DFT results

[PBEsol] cubic cobalt silicide (CoSi) (P2_13, cubic), randomly distributed substitutional B on Si sites, defect-to-lattice-site ratio 3.1:100, corresponding to 6% of the silicon positions: typical nearest-neighbour B–B separation = 3.59 Å, typical separation of B from its nearest Si neighbour = 2.62 Å, typical separation of B from its nearest Co neighbour = 2.16 Å, typical nearest-neighbour Si–Si separation = 2.69 Å, typical separation of Si from its nearest Co neighbour = 2.28 Å, typical nearest-neighbour Co–Co separation = 2.67 Å